Simulation summary

We ran PBE+D3(BJ) on substitutional gold on the zinc site (site 1 of 2) in cadmium zinc telluride (CdZn2Te3) [P3m1, trigonal] (1 in 8) (remark: doubtful: it includes the strain energy of another functional's geometry) and found that its substitutional energy is 1.27 eV.
When the (111) face of RuAg2 intermetallic [Fm-3m, cubic] (3.6 Å film) is calculated with DFT (LDA), the DOS at EF is 1.273 states/eV per atom, the DOS spin polarization near EF is -86.51 % and the max. atomic spin moment ms is 1.626 Bohr magnetons.